r2SCAN+D4 predicts that Cs₃KAu₂AsP (Pm, No. 6) (remark: doubtful: it includes the strain energy of another functional's geometry) has a ΔH_mix relative to Cs₃KAu₂P₂ (Pm) and Cs₃KAu₂As₂ (Pm) of 2.610 meV atom⁻¹.